## TaNi4Zn5 in P4/mmm
r2SCAN results
Re εr at 633 nm wavelength: -7.5
imaginary part of the dielectric constant at a wavelength of 633 nm: 15

## Sr2Ag3Zn2 in C2/m
r2SCAN results
Re εr at 633 nm wavelength: -9.0
imaginary part of the dielectric constant at a wavelength of 633 nm: 9.9

## La3Al4Ge6 in P-3m1
r2SCAN results
Re εr at 633 nm wavelength: 6.4
imaginary part of the dielectric constant at a wavelength of 633 nm: 14

## Pt2CuGa3 in R-3c
r2SCAN results
Re εr at 633 nm wavelength: -12
imaginary part of the dielectric constant at a wavelength of 633 nm: 14

## ordered CaHg0.75Cd0.25 in R-3m
r2SCAN results
Re εr at 633 nm wavelength: -8.7
imaginary part of the dielectric constant at a wavelength of 633 nm: 7.2

## HfMn4Al in F-43m
r2SCAN results
Re εr at 633 nm wavelength: -8.1
imaginary part of the dielectric constant at a wavelength of 633 nm: 29

## Ag5Au2Ge in Pbam
r2SCAN results
Re εr at 633 nm wavelength: -16
imaginary part of the dielectric constant at a wavelength of 633 nm: 14

## BaPdPtGa3 in Cmcm
r2SCAN results
Re εr at 633 nm wavelength: 1.5
imaginary part of the dielectric constant at a wavelength of 633 nm: 18

## LiB15 in Imma
r2SCAN results
Re εr at 633 nm wavelength: 11
imaginary part of the dielectric constant at a wavelength of 633 nm: 2.2

## VCo9Al2 in P4/mmm
r2SCAN results
Re εr at 633 nm wavelength: -8.9
imaginary part of the dielectric constant at a wavelength of 633 nm: 25

## Zr3GaN in Cmcm
r2SCAN results
Re εr at 633 nm wavelength: 3.1
imaginary part of the dielectric constant at a wavelength of 633 nm: 18

## ZrAlGe in Cmcm
r2SCAN results
Re εr at 633 nm wavelength: 7.6
imaginary part of the dielectric constant at a wavelength of 633 nm: 23

## Sc3Pd12In in P4/mmm
r2SCAN results
Re εr at 633 nm wavelength: 15
imaginary part of the dielectric constant at a wavelength of 633 nm: 25

## SrRuIn4 in Cmcm
r2SCAN results
Re εr at 633 nm wavelength: -6.2
imaginary part of the dielectric constant at a wavelength of 633 nm: 19

## MoNi2Si2 in P4/mbm
r2SCAN results
Re εr at 633 nm wavelength: 15
imaginary part of the dielectric constant at a wavelength of 633 nm: 13

## MgCuAu2 in P4/mmm
r2SCAN results
Re εr at 633 nm wavelength: -14
imaginary part of the dielectric constant at a wavelength of 633 nm: 9.2

## SrPt2In2 in C2/m
r2SCAN results
Re εr at 633 nm wavelength: -9.2
imaginary part of the dielectric constant at a wavelength of 633 nm: 15

## Hf4Bi2SbP in P-3m1
r2SCAN results
Re εr at 633 nm wavelength: 3.4
imaginary part of the dielectric constant at a wavelength of 633 nm: 15

## Mg3IrZn2 in P2/m
r2SCAN results
Re εr at 633 nm wavelength: -17
imaginary part of the dielectric constant at a wavelength of 633 nm: 25

## MgGa7 in Fm-3m
r2SCAN results
Re εr at 633 nm wavelength: -53
imaginary part of the dielectric constant at a wavelength of 633 nm: 17

## Pt2AuGa2 in P4/mbm
r2SCAN results
Re εr at 633 nm wavelength: -1.6
imaginary part of the dielectric constant at a wavelength of 633 nm: 21

## YSc2 in R-3m
r2SCAN results
Re εr at 633 nm wavelength: -2.2
imaginary part of the dielectric constant at a wavelength of 633 nm: 20

## SrScSn in P4/nmm
r2SCAN results
Re εr at 633 nm wavelength: 7.2
imaginary part of the dielectric constant at a wavelength of 633 nm: 15

## Pd5AgGe in P4/mmm
r2SCAN results
Re εr at 633 nm wavelength: -5.8
imaginary part of the dielectric constant at a wavelength of 633 nm: 18

## Ba2AgAl7 in P-4m2
r2SCAN results
Re εr at 633 nm wavelength: 1.3
imaginary part of the dielectric constant at a wavelength of 633 nm: 30

## Nb3Te in Pm-3n
r2SCAN results
Re εr at 633 nm wavelength: 7.8
imaginary part of the dielectric constant at a wavelength of 633 nm: 43

## Sr7Bi3N2 in Cmmm
r²SCAN+rVV10 results
Re εr at 633 nm wavelength: 8.9
imaginary part of the dielectric constant at a wavelength of 633 nm: 3.1

## ScZn2Al in Cmcm
r2SCAN results
Re εr at 633 nm wavelength: -5.3
imaginary part of the dielectric constant at a wavelength of 633 nm: 20

## Zr3PdO in Cmcm
r2SCAN results
Re εr at 633 nm wavelength: -0.45
imaginary part of the dielectric constant at a wavelength of 633 nm: 26

## BaTiTe3 in P63/mmc
r²SCAN+rVV10 results
Re εr at 633 nm wavelength: 5.8
imaginary part of the dielectric constant at a wavelength of 633 nm: 7.2

## Ca2Au3Si in Cm
r2SCAN results
Re εr at 633 nm wavelength: 0.05
imaginary part of the dielectric constant at a wavelength of 633 nm: 16

## Sr4Mg3Pd2 in C2/m
r2SCAN results
Re εr at 633 nm wavelength: -8.4
imaginary part of the dielectric constant at a wavelength of 633 nm: 8.0